Relaxed structures from a DFT study of an extra S atom in amorphous Ti37Al27C36

They can include metastable forms, forms that only their symmetry keeps from distorting, and reference structures, such as a clean host or a free molecule. Many lattices were held, and may come from another functional. Learned potentials proposed many of the starting structures, and made any amorphous part.

A cell of the glass with one added S atom (30 Al, 40 C, 1 S and 40 Ti atoms), relaxed in r2SCAN:
111
Lattice="11.2865 0.076 -0.1078 0.0751 11.1126 0.0638 -0.1044 0.0649 10.8659" pbc="T T T"
C 4.1 8.349 0.047
C 1.586 0.404 0.055
Ti 2.194 9.26 0.106
Ti 1.355 2.606 0.215
C 1.131 4.715 0.198
Ti 6.912 4.865 0.416
C 6.52 9.566 0.435
Al 3.247 6.714 0.52
Ti 9.37 1.355 0.575
Ti 6.474 0.478 0.731
Ti 10.34 4.489 0.652
C 10.059 10.564 0.699
Ti 10.713 8.541 1.027
Al 3.342 0.631 1.108
C 1.327 7.512 1.075
C 6.862 6.566 1.629
Al 7.626 8.437 1.631
C 10.436 2.833 1.897
Ti 4.592 9.228 1.905
S 5.954 3.164 2.047
Ti 0.662 10.891 2.013
Al 3.245 3.16 2.116
C 2.702 10.096 2.137
C 8.137 1.137 2.184
Ti 5.005 5.383 2.195
Ti 1.398 5.693 2.19
Al 8.779 6.073 2.164
Al 8.368 3.207 2.255
C 3.276 6.455 2.509
Ti 9.112 10.343 2.629
C 10.989 9.221 2.949
Al 0.898 2.763 2.96
Ti 1.874 8.337 3.015
C 4.088 7.508 3.125
Al 4.942 1.313 3.275
Ti 10.042 1.542 3.575
C 0.718 0.745 3.719
Ti 6.326 7.24 3.654
Ti 10.14 4.479 3.857
Al 10.641 7.535 3.932
C 8.947 6.406 4.139
C 1.169 6.521 4.143
Ti 2.722 11.051 4.105
Ti 7.51 1.381 4.162
Al 6.11 10.144 4.235
C 8.673 3.123 4.361
C 5.726 5.451 4.526
Ti 3.54 5.924 4.541
C 9.028 10.931 4.585
Al 3.212 3.016 4.675
Ti 11.163 10.12 4.802
Ti 4.049 8.601 5.008
Al 1.19 4.733 5.062
Ti 7.671 4.979 5.131
C 2 9.355 5.051
C 6.216 8.422 5.349
Al 0.792 1.699 5.425
Ti 8.267 8.363 5.553
C 4.514 10.482 5.654
C 2.688 1.46 5.838
Al 5.266 4.002 5.807
C 10.527 8.212 5.938
C 10.794 4.71 6
Ti 1.462 7.578 5.952
Ti 4.848 1.274 6.079
Al 9.78 6.356 6.071
Ti 9.87 2.892 6.338
C 3.601 7.073 6.321
Al 8.516 11.201 6.44
Ti 5.71 6.76 6.473
C 7.922 6.446 6.758
Ti 2.689 10.51 6.803
Al 7.206 2.642 6.922
Ti 6.018 9.683 7.012
Al 2.961 5.366 7.136
Al 11.212 0.45 7.322
C 2.929 1.482 7.258
C 8.087 9.554 7.493
Ti 10.068 9.166 7.744
Al 0.209 5.093 7.911
Al 1.375 2.719 8.108
Al 4.079 3.009 8.073
Ti 8.225 4.992 8.257
C 1.619 6.511 8.317
Al 7.516 7.746 8.28
Al 1.323 8.681 8.348
Ti 3.638 7.746 8.39
C 5.596 8.228 8.441
Al 9.109 1.181 8.586
Al 5.961 0.957 8.759
C 2.93 9.759 8.814
Al 5.371 5.183 8.939
Al 10.339 3.305 9.231
Ti 2.777 0.758 9.298
C 10.046 5.397 9.29
C 7.131 6.062 9.552
C 2.725 2.848 9.69
Ti 2.611 4.833 9.689
Al 7.409 2.87 9.81
C 10.089 8.306 9.828
C 0.04 8.906 9.757
Ti 4.85 9.891 9.784
C 7.704 0.878 9.954
Al 11.212 11.003 10.011
Ti 0.464 6.651 10.159
Ti 8.322 9.873 10.214
C 4.639 0.801 10.402
Ti 8.849 6.841 10.415
Ti 5.899 7.56 10.582
Ti 4.572 2.972 10.685
C 4.506 5.272 10.819

A cell of the glass after its guest was taken out (30 Al, 40 C and 40 Ti atoms), relaxed in r2SCAN:
110
Lattice="11.2865 0.076 -0.1078 0.0751 11.1126 0.0638 -0.1044 0.0649 10.8659" pbc="T T T"
C 1.623 0.386 0.05
C 4.588 5.012 0.097
Ti 2.19 9.244 0.097
Ti 1.446 2.515 0.167
C 1.305 4.702 0.364
Ti 6.854 4.882 0.441
C 6.457 9.467 0.355
Ti 6.415 0.386 0.694
Ti 9.307 1.414 0.672
Ti 10.384 4.432 0.748
C 10.042 10.622 0.725
Al 3.28 6.656 0.757
Ti 10.712 8.61 1.016
Al 3.447 0.574 1.078
C 1.365 7.501 1.155
C 6.914 6.605 1.594
Al 7.619 8.482 1.608
Al 3.142 3.95 1.708
Ti 4.57 8.984 1.824
C 10.293 2.879 2.043
Ti 0.7 10.959 2.015
C 2.765 10.089 2.123
C 7.931 1.218 2.236
Al 8.815 6.1 2.157
Al 5.571 2.406 2.329
Ti 1.191 5.773 2.298
Al 8.187 3.296 2.357
Ti 5.358 5.204 2.478
C 3.354 5.818 2.552
Ti 9.07 10.376 2.64
Al 0.886 2.829 2.921
C 10.994 9.286 2.941
C 4.04 7.199 2.967
Ti 1.749 8.447 3.044
C 0.757 0.837 3.693
Ti 9.983 1.543 3.655
Ti 6.495 7.225 3.69
Ti 10.092 4.482 3.876
Al 10.572 7.588 3.916
C 8.848 6.466 4.116
Al 5.955 10.174 4.107
Ti 2.787 11.019 4.093
C 1.143 6.622 4.174
Ti 7.408 1.395 4.258
C 8.673 3.093 4.492
Ti 3.535 5.852 4.577
C 9 10.867 4.644
C 5.741 5.447 4.65
Al 5.448 3.473 4.756
Ti 11.167 10.159 4.793
Ti 4.06 8.505 4.902
C 2.007 9.355 5.017
Al 1.073 4.81 5.083
Ti 7.668 4.951 5.202
C 6.261 8.431 5.314
Al 0.828 1.698 5.436
Ti 8.368 8.868 5.374
Al 3.049 3.229 5.57
C 4.496 10.394 5.586
C 2.741 1.285 5.748
C 10.473 8.302 5.886
C 10.672 4.858 6.02
Al 9.616 6.498 6.043
Ti 1.436 7.623 5.965
Ti 4.894 1.149 6.069
C 3.598 7.08 6.332
Al 8.506 0.194 6.449
Ti 9.9 2.935 6.383
Ti 5.721 6.749 6.448
C 7.834 6.261 6.848
Ti 2.682 10.426 6.784
Al 7.076 2.728 6.956
Ti 6.032 9.655 6.969
C 3.009 1.418 7.178
Al 2.929 5.413 7.197
Al 11.182 0.475 7.363
C 8.103 9.578 7.454
Ti 10.076 9.147 7.773
Al 0.114 5.155 7.932
Al 1.379 2.735 8.024
Al 4.179 2.972 8.039
Al 7.555 7.706 8.218
Ti 8.237 4.878 8.331
C 1.621 6.459 8.396
C 5.63 8.177 8.401
Al 1.324 8.626 8.383
Ti 3.662 7.712 8.451
Al 9.062 1.34 8.644
Al 6.001 0.877 8.715
C 2.914 9.724 8.813
Al 5.377 5.094 9.005
Ti 2.763 0.726 9.236
Al 10.414 3.325 9.31
C 10.089 5.367 9.424
C 2.721 2.82 9.577
C 7.137 5.971 9.595
Ti 4.833 9.85 9.744
Ti 2.675 4.813 9.755
C 10.108 8.297 9.85
C 0.068 8.889 9.81
C 7.688 0.86 9.983
Al 7.272 2.822 9.972
Al 11.198 11.017 10.048
Ti 0.494 6.622 10.244
Ti 8.337 9.888 10.2
C 4.624 0.723 10.281
Ti 8.857 6.825 10.411
Ti 5.931 7.545 10.528
Ti 4.548 2.83 10.687
C 3.973 8.261 10.818

A cell of the glass with one added S atom (30 Al, 40 C, 1 S and 40 Ti atoms), relaxed in r2SCAN:
111
Lattice="11.2865 0.076 -0.1078 0.0751 11.1126 0.0638 -0.1044 0.0649 10.8659" pbc="T T T"
C 4.608 4.945 0.037
Ti 1.406 2.487 0.107
C 1.059 4.619 0.145
Ti 2.249 9.229 0.055
Ti 6.725 4.975 0.331
C 6.504 9.597 0.396
Ti 9.423 1.393 0.64
Ti 10.217 4.394 0.646
Al 3.515 6.593 0.698
C 10.11 10.562 0.686
Ti 6.486 0.492 0.775
Ti 10.814 8.469 1.011
Al 3.369 0.624 1.074
C 1.56 7.456 1.068
C 10.298 6.346 1.505
C 6.906 6.687 1.48
Al 7.528 8.548 1.724
Ti 4.573 9.203 1.825
Al 3.082 3.244 2.002
Ti 1.033 5.775 2.014
Ti 0.687 10.884 1.964
C 10.105 2.98 2.126
C 2.72 10.118 2.091
C 8.096 1.118 2.219
Al 7.919 3.164 2.222
Al 8.473 5.864 2.291
Ti 5.236 4.744 2.563
C 4.196 6.436 2.564
Ti 9.161 10.328 2.552
Al 0.75 2.651 2.798
C 11.052 9.213 2.896
Al 5.015 1.714 3.009
Ti 1.859 8.421 3.032
C 4.009 7.662 3.207
Ti 9.92 1.508 3.648
Ti 6.152 7.216 3.578
C 0.672 0.757 3.665
Al 10.628 7.393 3.667
Ti 10.052 4.311 3.852
C 1.288 6.544 4.012
Ti 2.757 11.122 4.037
Ti 7.421 1.231 4.143
C 8.889 6.399 4.127
Al 5.905 10.21 4.115
Ti 3.534 5.941 4.508
C 9.009 10.72 4.532
Al 3.253 3.064 4.596
C 5.716 5.464 4.61
C 8.57 2.945 4.678
Ti 11.172 10.073 4.737
Al 1.155 4.745 4.903
Ti 7.639 4.94 5.032
Ti 4.026 8.62 5.04
C 1.998 9.378 5.01
C 6.228 8.459 5.25
Ti 8.345 8.613 5.293
Al 0.797 1.717 5.362
C 4.499 10.515 5.644
C 2.694 1.5 5.771
C 10.554 8.191 5.814
C 10.786 4.777 5.912
Ti 1.413 7.6 5.901
Ti 4.837 1.285 6.024
Al 5.279 4.063 5.979
Al 9.702 6.392 5.989
C 3.594 7.095 6.309
Ti 5.737 6.789 6.421
Al 8.763 11.173 6.377
Ti 10.024 2.927 6.451
Al 7.329 2.534 6.573
C 7.862 6.383 6.736
Ti 2.671 10.528 6.754
Ti 6.102 9.726 6.916
Al 3.035 5.395 7.145
C 2.939 1.492 7.196
Al 11.183 0.441 7.304
C 8.156 9.524 7.334
Al 0.456 5.072 7.677
Ti 10.101 9.1 7.688
Al 1.416 2.681 8.003
Al 4.093 2.986 8.074
Ti 7.817 4.918 8.101
Al 7.584 7.756 8.214
Al 1.334 8.668 8.337
C 1.665 6.535 8.361
Ti 3.682 7.769 8.373
C 5.662 8.316 8.363
Al 8.965 1.187 8.533
Al 5.983 1.086 8.765
C 2.935 9.755 8.772
Al 5.217 5.334 8.924
S 9.971 5.274 9.149
Ti 2.799 0.725 9.244
Al 10.462 2.986 9.258
C 7.057 6.113 9.531
C 2.731 2.821 9.625
Ti 2.599 4.817 9.723
Ti 4.874 9.928 9.732
C 10.044 8.268 9.814
C 0.028 8.844 9.757
C 7.693 0.892 9.992
Al 11.203 10.975 9.981
Al 7.48 2.89 10.073
Ti 0.523 6.66 10.169
Ti 8.381 9.892 10.334
C 4.651 0.782 10.353
Ti 5.991 7.715 10.513
Ti 8.776 6.858 10.617
Ti 4.527 2.874 10.711
C 1.517 0.408 10.848
C 4.038 8.335 10.823

A cell of the glass after its guest was taken out (30 Al, 40 C and 40 Ti atoms), relaxed in r2SCAN:
110
Lattice="11.2865 0.076 -0.1078 0.0751 11.1126 0.0638 -0.1044 0.0649 10.8659" pbc="T T T"
C 1.564 0.37 0.03
Ti 4.569 2.655 -0.028
C 0.905 4.613 0.141
Ti 2.216 9.188 0.083
Ti 1.38 2.557 0.212
C 6.54 9.591 0.316
Ti 9.37 1.429 0.576
C 10.054 10.586 0.625
Ti 6.471 0.492 0.723
Ti 10.193 4.414 0.719
Ti 6.022 5.145 0.947
Ti 10.721 8.557 0.934
Al 3.458 6.74 0.992
Al 3.318 0.529 1.086
C 1.463 7.382 1.075
C 7.104 6.777 1.377
Al 7.583 8.604 1.662
Ti 4.615 9.125 1.819
Al 3.339 4.053 2.045
Ti 0.696 10.886 1.973
C 10.239 2.928 2.09
Ti 1.09 5.63 2.056
C 2.713 10.013 2.102
C 8.125 1.141 2.164
Al 8.725 6.051 2.223
Al 8.019 3.226 2.256
C 4.594 5.866 2.535
Ti 9.198 10.362 2.546
Al 4.859 1.514 2.935
Al 0.904 2.733 2.896
C 11.04 9.207 2.877
C 4.222 7.291 2.961
Ti 1.785 8.346 2.989
Ti 5.587 4.017 3.482
Ti 9.963 1.542 3.61
Ti 6.324 7.036 3.561
C 0.724 0.779 3.664
Ti 10.06 4.376 3.813
Al 10.65 7.501 3.853
C 1.25 6.503 4.033
Ti 2.781 11.012 4.046
Ti 7.424 1.202 4.052
C 8.866 6.528 4.127
Al 5.867 10.198 4.125
C 8.488 3.047 4.533
Ti 3.593 5.829 4.456
Al 3.255 3.043 4.599
C 9.029 10.798 4.555
Ti 11.215 10.113 4.736
C 5.816 5.474 4.903
Ti 4.082 8.491 4.93
Al 1.115 4.727 4.987
C 2.033 9.308 4.999
C 6.254 8.428 5.222
Ti 7.757 5.087 5.274
Ti 8.349 8.794 5.267
Al 0.816 1.677 5.403
C 4.46 10.435 5.642
C 2.707 1.507 5.821
C 10.549 8.299 5.809
Ti 1.491 7.569 5.907
Ti 4.828 1.274 5.953
C 10.657 4.864 5.951
Al 9.69 6.556 6.06
Al 5.237 4.108 6.222
C 3.594 7.047 6.297
Al 8.686 0.189 6.376
Al 7.313 2.586 6.415
Ti 10 2.962 6.373
Ti 5.755 6.839 6.539
Ti 2.684 10.477 6.769
C 7.909 6.396 6.914
Ti 6.078 9.737 6.909
C 2.923 1.461 7.245
Al 2.898 5.351 7.153
Al 11.121 0.588 7.421
C 8.162 9.649 7.364
Ti 10.153 9.186 7.675
Al 0.145 5.141 7.847
Al 1.415 2.778 8.059
Al 4.054 2.925 8.168
Al 7.665 7.886 8.211
Ti 8.31 4.841 8.283
C 1.589 6.471 8.383
C 5.685 8.262 8.351
Al 1.382 8.569 8.366
Al 8.749 1.811 8.529
Ti 3.72 7.503 8.72
Al 6.021 1.123 8.781
C 2.923 9.713 8.793
Al 5.393 5.016 8.942
Ti 2.721 0.719 9.265
Al 10.513 3.36 9.305
C 10.014 5.406 9.292
C 2.737 2.866 9.732
C -0.006 8.79 9.721
Ti 4.868 9.909 9.688
Ti 2.532 4.904 9.845
C 7.142 5.332 9.83
C 9.955 8.275 9.771
C 7.688 1.065 10.019
Al 11.214 10.909 9.963
Ti 0.304 6.624 10.104
Ti 8.339 9.974 10.17
C 4.611 0.747 10.319
C 4.326 5.991 10.309
Al 7.303 3.257 10.372
Ti 5.963 7.572 10.42
Ti 8.638 6.729 10.513
C 4.037 8.409 10.864

A cell of the glass after its guest was taken out (30 Al, 40 C and 40 Ti atoms), relaxed in r2SCAN:
110
Lattice="11.2865 0.076 -0.1078 0.0751 11.1126 0.0638 -0.1044 0.0649 10.8659" pbc="T T T"
Ti 2.283 9.206 0.071
Ti 1.331 2.515 0.202
C 6.467 9.638 0.357
Ti 9.377 1.403 0.611
Ti 9.886 4.344 0.614
C 10.059 10.548 0.614
Ti 6.454 0.527 0.761
Ti 6.066 5.159 0.92
Al 3.497 6.707 0.885
C 1.543 7.377 0.945
Ti 10.784 8.429 0.853
Al 3.288 0.583 1.075
C 10.179 6.355 1.202
C 7.04 6.853 1.422
Ti 0.897 5.721 1.796
Al 7.455 8.7 1.771
Ti 4.604 9.162 1.849
C 10.421 2.882 1.949
Ti 0.691 10.843 1.938
Al 3.247 4.043 2.011
C 2.714 10.023 2.069
C 8.145 1.119 2.201
Al 7.953 3.181 2.282
Al 8.468 5.874 2.336
C 4.503 5.897 2.503
Ti 9.22 10.348 2.532
C 11.067 9.181 2.803
Al 1.025 2.599 2.871
Al 4.885 1.478 2.984
C 4.16 7.32 2.962
Ti 1.836 8.31 2.964
Ti 5.499 4.065 3.397
Ti 10.005 1.53 3.541
Ti 6.242 7.048 3.58
C 0.74 0.701 3.67
Ti 10.117 4.305 3.721
Al 10.618 7.448 3.705
C 1.237 6.476 3.897
Ti 2.788 10.978 4.021
Ti 7.473 1.269 4.144
C 8.88 6.444 4.13
Al 5.891 10.196 4.143
C 8.619 3.055 4.364
Ti 3.576 5.856 4.467
C 9.083 10.805 4.545
Al 3.236 3.019 4.562
Ti 11.237 10.053 4.66
Al 1.157 4.721 4.845
C 5.811 5.455 4.889
Ti 4.088 8.488 4.975
C 2.038 9.276 4.96
Ti 7.768 4.986 5.227
C 6.274 8.414 5.233
Ti 8.395 8.838 5.252
Al 0.79 1.665 5.379
C 10.554 8.266 5.712
C 4.472 10.422 5.668
C 2.679 1.52 5.841
C 10.701 4.757 5.754
Ti 4.811 1.268 5.93
Ti 1.438 7.555 5.863
Al 9.728 6.5 6.021
Al 5.193 4.082 6.151
Ti 9.852 2.923 6.28
C 3.637 7.023 6.339
Al 8.719 0.231 6.378
Ti 5.838 6.823 6.531
Al 7.215 2.586 6.781
Ti 2.676 10.455 6.765
C 7.953 6.359 6.926
Ti 6.125 9.723 6.921
Al 2.921 5.31 7.092
C 2.971 1.441 7.25
C 8.191 9.645 7.286
Al 11.127 0.637 7.428
Al 0.305 5.132 7.546
Ti 10.181 9.215 7.591
Al 1.489 2.765 7.995
Al 4.111 2.928 8.176
Ti 8.453 4.893 8.246
Al 7.779 7.891 8.235
C 1.633 6.472 8.345
C 5.753 8.23 8.365
Al 1.344 8.508 8.366
Ti 3.758 7.537 8.585
Al 8.983 1.862 8.668
Al 6.088 1.082 8.814
C 2.906 9.667 8.788
Al 5.589 4.948 8.993
Ti 2.722 0.725 9.248
Al 10.706 3.667 9.206
C 11.137 8.788 9.522
C 9.75 8.268 9.642
C 2.722 2.908 9.71
Ti 2.36 4.913 9.748
Ti 4.856 9.957 9.684
Ti -0.05 6.492 9.89
Al 11.191 10.847 9.94
C 7.732 1.1 10.04
C 7.419 5.262 9.958
C 4.355 5.861 10.244
Ti 8.317 9.989 10.236
C 4.619 0.802 10.303
Al 7.316 3.193 10.388
Ti 5.931 7.688 10.453
C 1.434 0.429 10.845
Ti 4.443 2.784 10.83
C 0.519 4.617 10.751
Ti 8.5 6.878 10.753
C 4.058 8.429 10.864

A cell of the glass with one added S atom (30 Al, 40 C, 1 S and 40 Ti atoms), relaxed in r2SCAN:
111
Lattice="11.2865 0.076 -0.1078 0.0751 11.1126 0.0638 -0.1044 0.0649 10.8659" pbc="T T T"
C 4.682 5.017 0.034
C 4.113 8.3 0.032
C 1.596 0.408 0.064
Ti 2.224 9.26 0.123
Ti 1.361 2.569 0.173
C 1.089 4.685 0.167
Ti 6.795 4.983 0.381
C 6.471 9.603 0.498
Ti 10.196 4.461 0.599
Ti 9.374 1.416 0.699
Al 3.477 6.623 0.728
Ti 6.458 0.516 0.847
C 10.088 10.601 0.815
Al 3.35 0.675 1.145
C 1.548 7.495 1.127
Ti 10.815 8.521 1.079
C 10.314 6.37 1.572
C 6.865 6.655 1.614
Al 7.534 8.536 1.779
Ti 4.575 9.234 1.899
C 10.272 2.972 2.025
Al 3.129 3.325 2.039
Ti 1.076 5.792 2.013
Ti 0.681 10.911 2.04
C 2.723 10.148 2.16
C 8.091 1.17 2.292
Al 7.974 3.22 2.313
Al 8.482 5.872 2.351
Ti 5.29 4.849 2.54
C 4.194 6.504 2.575
Ti 9.125 10.361 2.693
Al 0.871 2.686 2.9
C 11.023 9.222 3.019
Al 5.038 1.756 3.083
Ti 1.849 8.452 3.112
C 4.024 7.699 3.265
Al 10.616 7.29 3.493
Ti 9.977 1.588 3.619
C 0.711 0.791 3.736
Ti 6.152 7.237 3.651
Ti 10.137 4.354 3.818
C 1.286 6.563 4.06
Ti 2.801 11.147 4.11
C 8.95 6.37 4.21
Al 5.989 10.265 4.245
Ti 7.473 1.385 4.259
C 8.674 3.073 4.487
Ti 3.577 5.947 4.513
Al 3.226 3.024 4.621
C 5.719 5.458 4.628
C 9.115 10.958 4.661
Ti 11.229 10.236 4.768
Al 1.227 4.767 4.932
Ti 7.616 4.866 5.081
Ti 4.074 8.641 5.083
C 2.035 9.403 5.082
Al 0.777 1.804 5.414
C 6.21 8.44 5.354
Ti 8.207 8.242 5.627
C 4.499 10.54 5.702
C 2.666 1.514 5.863
Al 5.212 4.028 5.914
C 10.947 4.636 5.975
Al 9.69 6.088 6.024
Ti 1.667 7.542 5.958
Ti 4.848 1.313 6.08
S 10.65 8.19 6.242
Al 8.37 0.1 6.406
Ti 9.816 2.947 6.392
C 3.646 7.083 6.363
Ti 5.725 6.723 6.493
C 7.929 6.467 6.816
Ti 2.694 10.54 6.824
Al 7.182 2.651 7.016
Ti 5.997 9.672 7.041
Al 3.003 5.383 7.187
C 2.94 1.516 7.275
Al -0.067 0.517 7.478
C 8.018 9.59 7.521
Al 0.237 5.113 7.919
Al 1.424 2.773 8.129
Al 4.108 3.004 8.122
Ti 9.966 9.498 8.063
Ti 8.246 5.027 8.326
C 1.614 6.561 8.345
Al 7.551 7.778 8.347
Al 1.275 8.704 8.359
Ti 3.643 7.772 8.467
C 5.615 8.233 8.491
Al 9.05 1.09 8.675
Al 5.983 1.005 8.845
C 2.906 9.777 8.846
Al 5.354 5.253 8.943
Al 10.335 3.245 9.205
Ti 2.788 0.764 9.314
C 10.059 5.424 9.31
C 7.167 6.138 9.611
C 2.747 2.866 9.706
Ti 2.62 4.853 9.762
Ti 4.846 9.931 9.831
C 10.04 8.376 9.92
C 0.064 8.895 9.867
Al 7.435 2.911 10.014
C 7.685 0.922 10.097
Al 11.184 11.015 10.095
Ti 0.431 6.656 10.151
C 4.633 0.806 10.419
Ti 8.359 9.926 10.419
Ti 8.863 6.846 10.625
Ti 5.957 7.681 10.608
Ti 4.544 2.913 10.757

A cell of the glass after its guest was taken out (30 Al, 40 C and 40 Ti atoms), relaxed in r2SCAN:
110
Lattice="11.2865 0.076 -0.1078 0.0751 11.1126 0.0638 -0.1044 0.0649 10.8659" pbc="T T T"
C 1.611 0.363 0.012
Ti 2.236 9.209 0.092
Ti 1.365 2.51 0.152
C 0.999 4.618 0.188
C 6.469 9.661 0.401
Ti 6.574 5.108 0.625
Ti 9.457 1.46 0.711
Ti 10.108 4.473 0.706
C 10.144 10.618 0.743
Ti 6.498 0.545 0.805
Al 3.585 6.632 0.878
Ti 10.864 8.51 1.038
Al 3.365 0.599 1.073
C 1.609 7.399 1.114
C 7.053 6.876 1.476
C 10.307 6.394 1.593
Al 7.49 8.729 1.799
Ti 4.573 9.209 1.854
Ti 1.046 5.736 2.028
Ti 0.728 10.914 1.993
Al 3.099 3.134 2.054
C 2.725 10.083 2.116
C 10.112 3.05 2.21
C 8.133 1.164 2.283
Al 7.948 3.233 2.349
Al 8.489 5.964 2.418
Ti 9.25 10.383 2.615
C 4.319 6.153 2.675
Al 0.742 2.645 2.849
C 11.08 9.226 2.974
Al 4.978 1.539 3.078
Ti 5.245 4.391 3.081
C 4.071 7.498 3.119
Ti 1.868 8.397 3.086
Al 10.638 7.337 3.498
Ti 6.186 7.124 3.58
C 0.67 0.771 3.732
Ti 9.911 1.576 3.731
Ti 10.062 4.387 3.913
C 1.264 6.509 4.088
Ti 2.812 11.099 4.072
Ti 7.436 1.232 4.193
C 8.86 6.676 4.243
Al 5.881 10.207 4.154
Ti 3.505 5.907 4.579
C 9.071 10.757 4.609
Al 3.256 3.079 4.661
Ti 11.299 10.235 4.733
C 8.572 2.982 4.779
C 5.79 5.457 4.802
Ti 4.053 8.573 5.034
C 2.016 9.341 5.045
Al 1.115 4.729 5.084
Ti 8.24 8.694 5.235
Ti 7.753 5.064 5.252
C 6.207 8.442 5.257
Al 0.842 1.757 5.426
C 4.485 10.482 5.692
C 2.736 1.482 5.794
C 10.663 4.951 5.986
Ti 1.54 7.538 5.991
Ti 4.87 1.274 6.065
Al 5.293 4.044 6.083
Al 9.704 6.675 6.123
C 3.586 7.082 6.375
Ti 10.116 3.024 6.521
Ti 5.733 6.8 6.509
Al 8.774 11.182 6.481
Al 7.407 2.569 6.609
Ti 2.671 10.511 6.775
C 7.864 6.346 6.904
Ti 6.084 9.722 6.949
C 2.931 1.492 7.221
Al 2.962 5.382 7.224
C 8.132 9.519 7.344
Al 11.187 0.471 7.371
Al 0.099 5.248 7.893
Ti 10.049 9.126 7.859
Al 1.377 2.782 8.013
Al 4.048 3 8.1
Al 7.587 7.774 8.277
Al 1.284 8.635 8.349
Ti 8.2 4.958 8.439
C 1.638 6.486 8.447
C 5.66 8.31 8.421
Ti 3.68 7.786 8.457
Al 9.004 1.442 8.611
Al 6.039 1.148 8.813
C 2.91 9.753 8.799
Al 5.343 5.233 8.964
Ti 2.748 0.753 9.253
Al 10.434 3.375 9.323
C 9.987 5.427 9.396
C 2.688 2.861 9.665
C 7.1 6.086 9.673
Ti 2.561 4.87 9.805
Ti 4.855 9.992 9.757
C 10.002 8.388 9.891
C 0.074 8.834 9.855
Al 11.214 10.959 10.01
C 7.742 1.006 10.072
Ti 0.34 6.634 10.164
Al 7.427 3.003 10.282
C 4.645 0.844 10.351
Ti 8.417 10.003 10.387
Ti 5.991 7.763 10.54
Ti 4.504 2.926 10.72
Ti 8.769 6.866 10.685
C 4.437 5.136 10.811
C 4.04 8.34 10.856

A cell of the glass after its guest was taken out (30 Al, 40 C and 40 Ti atoms), relaxed in r2SCAN:
110
Lattice="11.2865 0.076 -0.1078 0.0751 11.1126 0.0638 -0.1044 0.0649 10.8659" pbc="T T T"
C 1.606 0.368 0.015
Ti 2.235 9.205 0.091
Ti 1.367 2.52 0.165
C 0.988 4.618 0.178
C 6.467 9.662 0.399
Ti 9.454 1.457 0.706
Ti 10.095 4.47 0.705
Ti 6.546 5.111 0.653
C 10.141 10.617 0.739
Ti 6.495 0.547 0.802
Al 3.587 6.642 0.894
Ti 10.864 8.51 1.034
Al 3.362 0.604 1.075
C 1.612 7.388 1.11
C 7.063 6.881 1.472
C 10.306 6.394 1.59
Al 7.489 8.732 1.798
Ti 4.576 9.209 1.852
Ti 1.038 5.727 2.023
Ti 0.73 10.911 1.992
Al 3.113 3.159 2.059
C 2.725 10.081 2.115
C 10.127 3.04 2.2
C 8.135 1.161 2.278
Al 7.955 3.232 2.361
Al 8.491 5.961 2.42
Ti 9.254 10.379 2.612
C 4.366 6.128 2.675
Al 0.757 2.645 2.864
C 11.082 9.223 2.97
Al 4.973 1.528 3.082
Ti 5.276 4.363 3.126
C 4.088 7.478 3.096
Ti 1.869 8.391 3.078
Al 10.638 7.335 3.494
Ti 6.202 7.118 3.584
C 0.673 0.767 3.733
Ti 9.913 1.572 3.728
Ti 10.062 4.377 3.908
C 1.267 6.507 4.084
Ti 2.811 11.093 4.07
Ti 7.436 1.227 4.186
C 8.858 6.683 4.243
Al 5.882 10.204 4.154
Ti 3.509 5.905 4.571
C 9.074 10.755 4.607
Al 3.258 3.081 4.671
Ti 11.301 10.231 4.731
C 8.565 2.988 4.755
C 5.799 5.457 4.823
Ti 4.058 8.569 5.027
C 2.018 9.337 5.04
Al 1.11 4.73 5.079
Ti 8.242 8.699 5.235
Ti 7.765 5.073 5.264
C 6.21 8.443 5.258
Al 0.84 1.75 5.43
C 4.483 10.479 5.689
C 2.735 1.483 5.796
C 10.654 4.953 5.981
Ti 1.543 7.537 5.984
Ti 4.871 1.274 6.063
Al 5.298 4.047 6.104
Al 9.709 6.687 6.125
C 3.587 7.078 6.37
Ti 10.119 3.023 6.524
Ti 5.736 6.805 6.513
Al 8.777 11.187 6.478
Al 7.411 2.566 6.6
Ti 2.672 10.509 6.774
C 7.869 6.355 6.913
Ti 6.083 9.726 6.947
C 2.931 1.489 7.223
Al 2.957 5.38 7.218
Al 11.186 0.47 7.374
C 8.13 9.53 7.352
Al 0.093 5.25 7.888
Ti 10.046 9.127 7.857
Al 1.374 2.782 8.013
Al 4.043 2.998 8.104
Al 7.587 7.782 8.283
Al 1.281 8.633 8.345
Ti 8.196 4.959 8.443
C 1.635 6.487 8.444
C 5.657 8.313 8.418
Ti 3.677 7.786 8.452
Al 8.997 1.455 8.611
Al 6.036 1.155 8.815
C 2.907 9.753 8.799
Al 5.344 5.229 8.963
Ti 2.742 0.755 9.255
Al 10.438 3.378 9.326
C 9.98 5.426 9.396
C 2.681 2.866 9.667
C 7.093 6.08 9.68
Ti 2.556 4.876 9.799
Ti 4.853 9.994 9.754
C 9.996 8.39 9.888
C 0.072 8.831 9.853
Al 11.215 10.956 10.008
C 7.738 1.011 10.072
Ti 0.327 6.635 10.161
Al 7.42 3.011 10.297
C 4.639 0.847 10.351
Ti 8.411 10.003 10.377
Ti 5.985 7.761 10.537
Ti 4.5 2.929 10.719
Ti 8.757 6.868 10.691
C 4.42 5.157 10.793
C 4.039 8.345 10.855
